Q: What does rev-vdW-DF2//r2SCAN+rVV10 give for the reaction O-H* + Ru(EtCp)2 → O-Ru(EtCp)* + EtCpH (Ru(EtCp)2 = bis(ethylcyclopentadienyl)ruthenium) at a full inhibitor layer of 3-hexyne (bound by hexyne + H* → C6H11*; 2.5 per nm²) on amorphous HfO2 with 6.7 OH per nm² (1.19 nm² cell) (remark: not checked against measurements; from a constrained structure, not a true saddle; one patch of a glass that a learned potential made)?
A: The saddle-point energy relative to the isolated reactants is 2.08 eV, the energy barrier with respect to the adsorbed state is 2.74 eV and the shift of the transition-state energy by the inhibitor, inhibited less uninhibited surface, each at its best site is 1.26 eV.

Q: What does optB88-vdW//r2SCAN+rVV10 give for the reaction Ru(tmm)(CO)3 → Ru(tmm)(CO)2* + CO* (Ru(tmm)(CO)3 = tricarbonyl(trimethylenemethane)ruthenium) at a full inhibitor layer of trimethylamine (bound by NMe3 → C3H8N* + ½ H2; 3.2 per nm²) on bare Ru(0001) surface (simulation cell cross-section 1.57 nm²) (remark: not checked against measurements; other bonds change too; the inhibitors move aside, over an unknown barrier; the top may be a constrained point on the way into the layer)?
A: The saddle-point energy relative to the isolated reactants is 0.74 eV and the shift of the transition-state energy by the inhibitor, inhibited less uninhibited surface, each at its best site is 3.89 eV.

Q: What does rev-vdW-DF2//r2SCAN+rVV10 give for the reaction O-H* + Ti(NMe2)4 → O-Ti(NMe2)3* + HNMe2 (Ti(NMe2)4 = tetrakis(dimethylamido)titanium) at a full inhibitor layer of bis(dimethylamino)dimethylsilane (bound by SiMe2(NMe2)2 + H* → SiC4H12N* + C2H7N; 2.1 per nm²), less one molecule per cell, on amorphous SiO2 surface with an OH density of 4.1 nm⁻² (simulation cell cross-section 1.45 nm²) (remark: not checked against measurements; one patch of a glass that a learned potential made; the reference layer relaxed to a lower form; the slab has a lower form)?
A: The saddle-point energy relative to the isolated reactants is -0.56 eV, the energy barrier with respect to the adsorbed state is 0.09 eV, the shift of the transition-state energy by the inhibitor, inhibited less uninhibited surface, each at its best site is 0.64 eV, the ΔE_r for forming the adsorbed products from the non-interacting reactants is -1.26 eV and the reaction energy between isolated reactants and isolated products is -1.07 eV.

Task: estimate the r2SCAN+rVV10 result for the reaction [CH3O]* + Ru(EtCp)2 → EtCp* + [CH3O]Ru(EtCp) (Ru(EtCp)2 = bis(ethylcyclopentadienyl)ruthenium) at a full inhibitor layer of trimethoxy(propyl)silane (bound by Si(nPr)(OMe)3 → SiC5H13O2* + CH3O*; 1.7 per nm²), less one molecule per cell, on pristine TiN(100) (simulation cell cross-section 1.78 nm²) (remark: not checked against measurements; an unconfirmed saddle; its electronic state is in doubt).
Answer: saddle-point energy relative to the isolated reactants 1.43 eV and energy barrier with respect to the adsorbed state 2.51 eV

Q: What does RPBE//r2SCAN+rVV10 give for the reaction SiH3CH3(g) → SiH2CH3* + H* (dissociative adsorption) at the two atoms of the upper terrace's last dimer (bare Si and bare Si) on clean Si(001)-2×1 with rebonded SB steps (4.73 nm² cell) (remark: r2SCAN+rVV10 missed its lab check on barriers; the steps were kept buckled, though a level form with spins is lower in some methods)?
A: The energy of the transition state above the separated reactants is 0.28 eV and the reverse activation energy is 1.92 eV.

Q: What does r2SCAN+rVV10 give for the reaction HfCp(NMe2)3 → C11H22HfN3* + H* (by C-H scission; HfCp(NMe2)3 = (cyclopentadienyl)tris(dimethylamido)hafnium) at a full inhibitor layer of acetylacetone (enol) (bound by Hacac → C5H7O2* + ½ H2; 2.7 per nm²) on bare W(110) surface (simulation cell cross-section 1.48 nm²) (remark: not checked against measurements)?
A: The saddle-point energy relative to the isolated reactants is 1.67 eV, the energy barrier with respect to the adsorbed state is 2.49 eV and the shift of the transition-state energy by the inhibitor, inhibited less uninhibited surface, each at its best site is 4.88 eV.

Task: estimate the optB88-vdW//r2SCAN+rVV10 result for the reaction [C2F3O2]* + Ru(tmm)(CO)3 → [C2F3O2]Ru(tmm)(CO)2* + CO (Ru(tmm)(CO)3 = tricarbonyl(trimethylenemethane)ruthenium) at a full inhibitor layer of CF3COOH (bound by CF3COOH + NH2* → C2O2F3* + NH3; 3.4 per nm²), less one molecule per cell, on a-Si3N4 slab terminated by NH2 (4.3 nm⁻²) and NH (4.3 nm⁻²) (simulation cell cross-section 1.16 nm²) (remark: not checked against measurements; an unconfirmed saddle; its edge-sharing tetrahedra may be unusually reactive; one patch of a glass that a learned potential made; the slab has a lower form).
Answer: saddle-point energy relative to the isolated reactants 0.89 eV and energy barrier with respect to the adsorbed state 1.81 eV

Q: What does HSE06-D3(BJ)//r2SCAN+rVV10 give for the reaction MoF6 → MoF5* + F* at a full inhibitor layer of (dimethylamino)trimethylsilane (bound by SiMe3(NMe2) + H* → SiC3H9* + C2H7N; 2.7 per nm²) on amorphous Al2O3 with 7.2 OH per nm² (1.11 nm² cell) (remark: not checked against measurements; one patch of a glass that a learned potential made; the slab has a lower form)?
A: The saddle-point energy relative to the isolated reactants is 1.93 eV, the energy barrier with respect to the adsorbed state is 2.44 eV, the shift of the transition-state energy by the inhibitor, inhibited less uninhibited surface, each at its best site is 3.81 eV and the ΔE_r for forming the adsorbed products from the non-interacting reactants is -0.04 eV.

Q: What does rev-vdW-DF2//r2SCAN+rVV10 give for the reaction [C5H7O2]* + Mo(NMe2)4 → NMe2* + [C5H7O2]Mo(NMe2)3* (Mo(NMe2)4 = tetrakis(dimethylamido)molybdenum) at a full inhibitor layer of acetylacetone (enol) (bound by Hacac → C5H7O2* + ½ H2; 3.3 per nm²) on bare Mo(110) surface (simulation cell cross-section 1.54 nm²) (remark: not checked against measurements; from a constrained structure, not a true saddle)?
A: The saddle-point energy relative to the isolated reactants is 4.11 eV and the energy barrier with respect to the adsorbed state is 4.73 eV.

Task: estimate the optB88-vdW//r2SCAN+rVV10 result for the reaction [C4H9O3P]H* + RuCp2 → [C4H9O3P]Ru(C5H5)* + CpH (RuCp2 = bis(cyclopentadienyl)ruthenium) at a full inhibitor layer of butylphosphonic acid (bound by BuPO3H2 → PC4H10O3* + ½ H2; 5.4 per nm²), less one molecule per cell, on bare Cu(111) surface (simulation cell cross-section 1.48 nm²) (remark: not checked against measurements; a higher saddle may lie on the way; from a constrained structure, not a true saddle; the reference layer relaxed to a lower form).
Answer: saddle-point energy relative to the isolated reactants 2.73 eV and energy barrier with respect to the adsorbed state 3.35 eV